Task: estimate the HSE06 result for AuCa₂P (space group Fm3̄m).
Answer: computed least direct gap 0.62 eV

Task: estimate the HSE06 result for tantalum oxide dichloride (space group C2/m).
Answer: computed least direct gap 1.90 eV and computed band gap with spin-orbit coupling 1.79 eV

Task: estimate the HSE06 result for K3TaO4 (space group P2/c).
Answer: computed least direct gap 5.58 eV

Task: estimate the HSE06 result for CrLaOS₂ (space group Pnma).
Answer: computed least direct gap 2.31 eV